formula & system & theory & remark & shortest adsorbate–surface Cl–Rh distance [Å] & maximum bond length r$_{max}$(Cl–Rh_surf) [Å] & vertical position with respect to the top non-H surface atom prior to adsorption [Å] \\
\hline
bare Rh(111) & Cl atom (bonded to 3 Rh of the surface) of reacted HCl (split into Cl (on Rh) and H (on Rh)), coverage 1.01 per nm² & r2SCAN+rVV10 & other products may be lower & 2.41 & 2.42 & 1.9 \\